Calculated properties

compound; symmetry; method; calculated band-gap energy [eV]; experiment
orthorhombic Ga2Se3; Imm2; GW (G₀W₀@r2SCAN); 1.95; Ga2Se3 (β, Cc): band gap = 1.98 eV (300 K, electrical)
C3H10BaNO9P3; P-1; hybrid DFT (HSE06); 7.67; -